Calculated properties

Compound & Symmetry & Functional & Result \\
\hline
ordered Ba$_{0.75}$Sr$_{0.25}$Ag & Pmm2 & r2SCAN meta-GGA & ε$_2$^inter(0.5 eV) 34; ε$_2$^inter(0.75 eV) 33; ε$_2$^inter(1 eV) 26; ε$_2$^inter(1.25 eV) 19; ε$_2$^inter(1.5 eV) 13; ε$_2$^inter(2 eV) 8.4 \\
Cs$_2$Cu$_2$CdBr$_6$ & C2/m & r²SCAN+rVV10 & cesium 5p occupation number per atom 6.0; centre of gravity of the occupied Cs 5p states with respect to the top of the valence band -8.05 eV; copper 3d occupation number per atom 9.8; centre of gravity of the occupied Cu 3d states with respect to the top of the valence band -1.07 eV; cadmium 4d occupation number per atom 10; centre of gravity of the occupied Cd 4d states with respect to the top of the valence band -8.63 eV \\
Tc$_6$PdPt & P-6m2 & r2SCAN meta-GGA & bare conduction-electron plasma energy E$_p$ 5.44 eV; smallest principal Drude plasma energy ħω_p 5.02 eV; lowest plasmon frequency 11.44 eV; solar absorptance at zero transmittance 34 %; daylight transmission at 10 nm thickness 7 %; hyperbolic bandwidth 0.00 eV \\
TlSbP$_2$Se$_6$ & P2$_1$ & r²SCAN+rVV10 shifted to the HSE06 gap & RI (long-wavelength limit) 3.01; ε$_∞$ 9.04; refractive index at 589 nm 3.56; birefringence in the long-wavelength limit 0.266; birefringence (λ = 589 nm) 0.437; direct absorption edge (α = 1 μm⁻¹) 2.24 eV \\